- [Al(C2HO4)(H2O)4]2+ (solvent: water), octahedral, singlet, ligand bound by 2 carboxyl O, protonated at carboxyl O; ligand, in any protonation state: oxalate: B3LYP-D4/C-PCM with no outer waters shortest distance from Al to a coordinated carboxyl O atom 1.869 Å, longest bonded Al–O(carboxy) distance 1.968 Å, distance from Al to the nearest coordinated water oxygen 1.890 Å, longest Al–OH2 bond length 1.912 Å